First-principles data

| Compound | Case | Theory | Remark | Result |
|---|---|---|---|---|
| diffusion of P along the coincidence interface between Cu(111) and N-terminated TiN(111) | matched at 4:3 surface cells, rotated by 30°, TiN strained by -2.4% and -2.4% | RPBE | the same calculation in r2SCAN missed its lab check; an idealized interface | energy of substitutional P relative to the lowest-energy P configuration there 0.00 eV; E(P_Cu + V_Cu pair) − E(most stable P state there) 0.06 eV; energy of interstitial or interstitialcy P above the most favourable P configuration there 1.52 eV |
| P diffusion along the coincidence interface of Rh(111) with Si-terminated 3C-SiC(111) | matched at 4:3 surface cells, rotated by 30°, SiC strained by 0.7% and 0.7% | PBEsol | the same calculation in r2SCAN missed its lab check; an idealized interface | energy of substitutional P relative to the lowest-energy P configuration there 0.00 eV; E(P_Rh + V_Rh pair) − E(most stable P state there) 1.15 eV; energy of interstitial or interstitialcy P above the most favourable P configuration there 1.00 eV |
| P diffusion along the coincidence interface of Ru(0001) with Si-terminated 3C-SiC(111) | matched at 4:3 surface cells, rotated by 30°, SiC strained by 1.4% and 1.4% | PBEsol | the same calculation in r2SCAN missed its lab check; an idealized interface | energy of substitutional P relative to the lowest-energy P configuration there 0.00 eV; E(P_Ru + V_Ru pair) − E(most stable P state there) 1.61 eV; energy of interstitial or interstitialcy P above the most favourable P configuration there 1.65 eV |
| P interface diffusion at the Ir(111) ∥ α-quartz SiO2(0001) CSL interface (O-terminated) | matched at 13:4 surface cells, rotated by 13.9°, SiO2 strained by -0.4% and -0.4% | RPBE | the same calculation in r2SCAN missed its lab check; an idealized interface | energy of substitutional P relative to the lowest-energy P configuration there 1.07 eV |
| P diffusion along the Σ5(310)[001] STGB in fcc Rh | - | r²SCAN | this method missed its lab check | energy of substitutional P relative to the lowest-energy P configuration there 0.39 eV; E(P_Rh + V_Rh pair) − E(most stable P state there) 1.21 eV; energy of interstitial or interstitialcy P above the most favourable P configuration there 0.00 eV |